Simulation summary

1. boron-doped β-Ga2O3 (C2/m) at a doping level of 6.3×10²⁰ cm⁻³ (1.67% of the gallium sites), periodic array of neutral dopants, site beside 4 O, at the undoped r2SCAN lattice, site symmetry m, no spin-orbit coupling: r²SCAN (remark: the same calculation in HSE06 missed its lab check; another form is close in energy, and other methods may prefer it; other states lie between the host-like edges) computed change in the band gap on doping (between the host-like band edges) 0.021 eV
2. WF6 adsorbed on AlN(10-10), with one NH2 on each top Al and one H on each top N, coverage 1.08 per nm², intact: r2SCAN+rVV10 (remark: at best metastable, as a reacted form is lower in r2SCAN+rVV10; a bond of the surface opens) shortest bond from adsorbate W to surface N 1.95 Å, shortest hydrogen bond (N-H···F, from the surface's H to the acceptor) 1.79 Å, largest change in W-F bond length on adsorption 0.180 Å
3. atomic F on the Nb(110) surface, 1.6 F atoms/nm², most stable site: r2SCAN+rVV10 on rescaled rev-vdW-DF2 geometries (remark: the same calculation in rev-vdW-DF2 missed its lab check on pure metals) adsorption energy (F taken from gaseous HF minus ½ H2, negative if exothermic) -2.33 eV
4. P vacancy-O complex in the near-interface region of Al2O3 on In-terminated (001) InP, 2.0 Å into the InP from interface 1, the upper cation-terminated (001) face of InP against Al2O3: HSE06 (remark: one site in one model) net spin moment (charge state 0) 1 μB, length of the O atom's shortest bond, to In (charge state 0) 2.045 Å, intrinsic atomic orbital (IAO) charge of the O atom (charge state 0) -0.81 e, largest Hirshfeld spin of one atom, on In (charge state 0) 0.37 μB
5. metathesis reaction RuH2(O)F2 + AlH3 → RuH3(O)F + AlH2F in the gas phase: ωB97X-D3(BJ) (remark: a species has a lower, rearranged form) Ru-H distance (new bond in the first product) 1.57 Å, Ru-H Mayer bond order (new bond in the first product) 0.89, Hirshfeld charge on the Ru in the first product 0.62 e
6. gas-phase ion-pair formation e⁻ + SiCl(NMe2)3 → SiCl(NMe2)2⁻ + NMe2⁺ (rearranged) + e⁻: PBE0-D3(BJ)//ωB97X-D3(BJ) (remark: not checked against measurements) thermochemical threshold energy at 0 K 8.38 eV
7. monoclinic ZrO2 [#14], substitutional Ti on the Zr site neighboring substitutional F on the O site, charge -1, spin 1, on the O site with 3 Zr at a mean 2.09 Å, about C1 symmetry, nucleus: O with 2 Zr at 1.99 to 2.07 Å and 1 Ti at 2.14 Å, 2.14 Å from the atom with the most spin: PBEsol on HSE06 geometries isotropic ¹⁷O hyperfine coupling a 3.80 MHz, axial ¹⁷O hyperfine coupling b (A∥ = a + 2b) 0.54 MHz, quadrupole coupling eQVzz/h of ¹⁷O -0.96 MHz, net spin on the atom (in its Voronoi cell) 0.036 electrons
8. Ru [#194], complex of an interstitial C atom and a substitutional S_Ru defect, 96-site supercell, 2.45 Å apart, sharing no host neighbours, C beside 5 Ru: RPBE on rescaled r2SCAN geometries (remark: not checked against measurements; the interaction reaches far, so further shells and periodic images may matter) binding energy (positive if they attract) 0.462 eV
9. zircon (ZrSiO4), vacant O site neighboring substitutional Al on the Si site, charge 0, spin 1/2, about Cs symmetry, nucleus: O with 1 Al at 1.72 Å and 2 Zr at 2.05 to 2.22 Å, 1.72 Å from the atom with the most spin, mean of 2 alike: r2SCAN on HSE06 geometries (remark: in a test radical the isotropic part was over 25% off the all-electron value) isotropic ¹⁷O hyperfine coupling a -14.8 MHz, axial ¹⁷O hyperfine coupling b (A∥ = a + 2b) -3.70 MHz
10. amorphous In-Ga-Zn oxide (In:Ga:Zn = 2:1:1), O atom (bonded to 1 In, 1 Ga and 1 Zn; 3.18 Å from the defect) at an O vacancy holding one H (charge -1; as H on metal; the missing O was bonded to 1 Ga and 2 Zn; nearest metals Zn at 1.6 Å, Ga at 1.6 Å, Zn at 2.6 Å, Zn at 2.7 Å and Zn at 3.4 Å): LAK on r2SCAN geometries (remark: such values missed their lab check; a learned potential made the glass; it may ionize in a larger cell; metals trap two of the electrons, and in HSE06 such forms are almost never as stable as charge +1) quadrupole coupling C_Q of ¹⁷O 4.03 MHz
11. V_O + NH complex near the a-SiO2/a-InGaZnO4 interface, 2.2 Å into the amorphous InGaZnO4 from interface 1: TASK (remark: one site in one model; the glass itself may hold the carrier; the passivant doesn't stay bonded at the defect; a nearby site is lower; a lower state of another sort isn't counted; includes a wider rearrangement of the stack; an unsure charge correction; the same calculation in HSE06 missed its lab check) transition level above valence band of amorphous InGaZnO4 (+6/+5) 0.25 eV
12. Zn-substituted 4H-SiC (P63mc, 2.78% of Si atoms replaced, dopant density 1.3×10²¹ cm⁻³), periodic array of neutral dopants, site beside 4 C (hexagonal), at the undoped r2SCAN lattice, site symmetry 3m, no spin-orbit coupling: TASK on r2SCAN geometries (remark: not checked against measurements; another form is close in energy, and other methods may prefer it; its carriers are neither clearly free nor bound; the valence band edge is ill-defined) computed mean energy of the minority-spin impurity band in the gap (above the valence band edge) 0.44 eV, computed bottom of the minority-spin impurity band in the gap (above the valence band edge) 0.22 eV, computed top of the minority-spin impurity band in the gap (above the valence band edge) 0.74 eV, filling of the minority-spin impurity band in the gap 6 %, share on Zn of the minority-spin impurity band in the gap 17 %, share on Zn's neighbors of the minority-spin impurity band in the gap 39 %
13. hafnium zirconium oxide HfZrO4 [#7], substitutional La on the Zr site neighboring substitutional La on the Hf site, polar orthorhombic phase, Hf and Zr in alternate (001) planes, charge -1, spin 1/2, about C1 symmetry, nucleus: Hf with 7 O at 2.11 to 2.15 Å, 2.14 Å from the atom with the most spin: HSE06 (remark: this charge is never the stable one; the defect's images may have set the spin's place) net spin on the atom (in its Voronoi cell) -0.007 electrons, net p spin on the atom (in its PAW sphere) -0.001 electrons, net d spin on the atom (in its PAW sphere) -0.007 electrons
14. a-Ga-Zn-O (cation ratio Ga:Zn = 1:5), Zn atom (bonded to 4 O; 3.19 Å from the defect) at interstitial H (charge -1; as H on metal; nearest metals Zn at 1.7 Å, Zn at 1.7 Å, Ga at 2.9 Å, Zn at 3.2 Å and Zn at 3.2 Å): HSE06 on r2SCAN geometries (remark: such values missed their lab check; a learned potential made the glass; usually not the lowest form at this charge) quadrupole coupling C_Q of ⁶⁷Zn 22.5 MHz
15. gaseous GaBr3(OMe2), name: tribromo(dimethyl ether)gallium: binary-encounter-Bethe (BEB) theory on G0W0 levels//ωB97X-D3(BJ) (remark: not checked against measurements) total electron-impact ionization cross section at 100 eV 22.0 Å², total electron-impact ionization cross section at 200 eV 17.2 Å², total electron-impact ionization cross section at 500 eV 10.2 Å², total electron-impact ionization cross section at 1000 eV 6.21 Å²
16. the reaction NiCl2* → NiCl* + Cl* on Ni(111): optB88-vdW//rev-vdW-DF2 (remark: the same calculation in rev-vdW-DF2 missed its lab check) activation barrier from the adsorbed reactant 0.32 eV, energy of the transition state relative to the gas-phase reactant -2.82 eV
17. Q³ α-cristobalite SiO2(101) surface (4.9 SiOH nm⁻²), band of the O-H stretch of OH bonded to Si (one mode per cell) at the reacting site before the step O-SiMe3* + HfCl4 → O-HfCl3* + SiMe3Cl (earlier: SiMe3(NMe2) binds at O-H and loses NMe2 as HNMe2), 1.6 nm² cell: r2SCAN+rVV10 mean length of the stretching bonds 0.963 Å, Cartesian force constant between the bond's two atoms (along the bond) 48.9 eV/Å²
18. pristine (101) facet of anatase TiO2, I atom (bonded to Si, and to Ti of the surface; one of 2 alike) of intact adsorbed SiH2I2, coverage 0.86 per nm²: HSE06 ΔSCF on r2SCAN+rVV10 geometries (remark: its lab check passed, but had no case like this; at best metastable, as a reacted form is lower) core-level I 3d5/2 binding energy (from the vacuum level of the adsorbate-free surface, calibrated to one measured line) 626.26 eV
19. a-Ga-Zn-O (cation ratio Ga:Zn = 1:1), Ga atom (with a share of the trapped electrons; neighbours O at 1.86, 1.92 and 1.96 Å; nearest metal Zn at 2.44 Å; 3.38 Å from the defect) at interstitial H (charge -1; as a hydroxyl; nearest metals Zn at 2.2 Å, Zn at 2.3 Å, Ga at 2.4 Å, Ga at 2.5 Å and Zn at 2.6 Å): HSE06 ΔSCF on r2SCAN geometries (remark: not checked against measurements; a learned potential made the glass; metals trap two of the electrons; includes a lasting rearrangement of the glass; without the cell's charged background, about 0.2 eV higher per unit of positive charge) core-level Ga 2p binding-energy shift (relative to its element's mean in the defect-free film) -0.48 eV
20. clean β-Si3N4(0001) surface, Cl atom (bonded to Ta; Cl-Ta 2.30 Å) of intact adsorbed TaCl5, coverage 0.67 per nm²: r2SCAN ΔSCF on r2SCAN+rVV10 geometries (remark: not checked against measurements; the surface is metastable, as it has a lower form; partly dissociated, with a bond stretched by over 18%) initial-state part of the Cl 2p3/2 shift (relative to Cl bonded to Ta in gaseous TaCl5, a mean over 5 such atoms) 0.54 eV
21. AlH3(N(CH3)3) adsorbed on Al/Cu-terminated η2-CuAl(001) (axes b < c < a): detailed balance with unit sticking on rev-vdW-DF2 (remark: this method missed its lab check on binding energies) log10 of the desorption rate constant in s⁻¹ (200 °C) -4.2, log10 of the desorption rate constant in s⁻¹ (300 °C) -0.3, log10 of the desorption rate constant in s⁻¹ (400 °C) 2.4
22. antiferrodistortive TiSrO3, substitutional Co on the Ti site, charge -1, spin 2, about C1 symmetry, nucleus: Co with 6 O at 1.85 to 2.03 Å, part of the defect and with the most spin: HSE06 (remark: the ground state is unsure; some of the distortion may be the host's own) net spin on the atom (in its Voronoi cell) 3.190 electrons, net s spin on the atom (in its PAW sphere) 0.001 electrons, net p spin on the atom (in its PAW sphere) 0.007 electrons, net d spin on the atom (in its PAW sphere) 3.155 electrons
23. CH3CH(CH3)OH* → CH3CH(CH3)O* + H* on Ir(111) at a MeCp precoverage of 1.9 nm⁻², 1.61 nm² cell: optB88-vdW//rev-vdW-DF2 (remark: the same calculation in rev-vdW-DF2 missed its lab check on clean surfaces' barriers; it binds differently on the clean surface; the clean surface's cell may differ in width) energy of the transition state less that on the clean surface, both relative to the gas 0.02 eV
24. amorphous In-Ga-Zn oxide (In:Ga:Zn = 1:4:1), O atom (neighbours Ga at 1.87 Å (which has 4 O), Ga at 1.92 Å (4 O), In at 2.19 Å (5 O); 2.87 Å from the defect) at an O vacancy (charge +1; the missing O was bonded to 3 Ga; nearest metals Ga at 1.8 Å, Ga at 2.1 Å, Ga at 3.0 Å, Zn at 3.1 Å and Ga at 3.5 Å): HSE06 on r2SCAN geometries (remark: a learned potential made the glass; this form is never the stable one in HSE06) net s spin on the atom (in its PAW sphere) 0.007 electrons, net p spin on the atom (in its PAW sphere) 0.032 electrons